Simulation summary

Compound	Symmetry	System	Theory	Result
MoWAu10	C2/m	-	r²SCAN	volume 17 Å³ per atom
CoPd3Ni8	#12	-	r²SCAN	density of states within about 0.4 eV of the Fermi level 0.998 states/eV per atom; spin polarisation near the Fermi level -71.27 %; highest zone-centre vibration of the computed cell 286.4 cm⁻¹; largest spin moment on one atom 2.108 μB; energy of mixing from CoNi2 and PdNi2 in the I4/mmm structure 19.48 meV/atom
Hf5In	#189	-	HSE06	density of states within about 0.2 eV of the Fermi level 0.518 states/eV per atom
Sn7Si	R3m	+1.5% biaxial strain in the (11-20) plane	PBEsol	lowest optical phonon at the zone centre (negative if imaginary) 29.27 cm⁻¹
ReRh2	Cmcm	at 7.5 GPa	HSE06	computed band gap 0.0 eV
HfAuAl	#216	-	SCAN	hole mass (harmonic mean over directions) 1.016 m_e
PbMgSeTe	#160	-	PBEsol	electron effective mass 0.22 electron masses
PbLaZnNbO6	R3	-	SevenNet-0 (machine-learned potential)	shear modulus (Hill average) 36.15 GPa; Young's modulus (Hill average) 96.22 GPa; Poisson's ratio (Hill average) 0.331; longitudinal speed of sound in a polycrystal 4.423 km/s; transverse speed of sound in a polycrystal 2.224 km/s; elastic Debye temperature 310.8 K
SbTeO	#139	-	mBEEF	volume 22 Å³ per atom
NaBaBi	F-43m	-	r²SCAN	density 4.735 g/cm³; mean distance to the nearest neighbour 3.478 Å; lattice constant a 8.031 Å; mean distance from the Bi site to its 8 nearest neighbours 3.478 Å
Sr2Zn2In2GaPb3	#5	-	HSE06	volume 28 Å³ per atom
KLi2SbS4	#121	-	PBEsol	volume 23 Å³ per atom